Simulation summary

formula, symmetry, method, result, measured
La2O2(SO4), C2/c, HSE06, calculated VBM–CBM gap 6.8 eV, band gap = 5.3 eV (monoclinic)
D019 Fe3Sn, P63/mmc, "r2SCAN, from the Fermi surface", ⟨ħω_p⟩ 5.13 eV, -
rhombohedral TlSbS2, No. 166, HSE06, calculated VBM–CBM gap 0.3 eV, "TlSbS2 (P-1): band gap = 1.56 eV (300 K, indirect, reflectivity)"
hexagonal LiMgGa, No. 189, r2SCAN, density 3.16 g/cm^3; energy relative to competing phases 30 meV/atom; energy of cohesion 2.28 eV per atom; Fermi-level density of states 0.27 per eV per atom, -
cubic Ba3GeO, No. 221, r2SCAN, density 5.35 g/cm^3; energy relative to competing phases 37 meV/atom; energy of cohesion 4.05 eV per atom; Fermi-level density of states 0.02 per eV per atom, -
orthorhombic Pd5Ga3, No. 55, "PBEsol, quasi-harmonic to first order", orientationally averaged linear TEC α at T = 300 K (GGA-PBEsol) 13.5 ×10⁻⁶ K⁻¹; linear thermal expansivity α averaged from 300 K to 1000 K using the PBEsol functional 13.9 ×10⁻⁶ K⁻¹; thermodynamic Gruneisen parameter γth from PBEsol at T = 300 K 2.45; PBEsol thermal pressure coefficient at 300 K 6.84 MPa/K, -
CaY3Si, Pm-3m, PBE, density 3.25 g/cm^3; energy relative to competing phases 270 meV/atom; energy of cohesion 3.92 eV per atom; Fermi-level density of states 1.91 per eV per atom, -
rhombohedral KSnGeH, No. 160, r2SCAN, ΔHf -0.2 eV per atom, -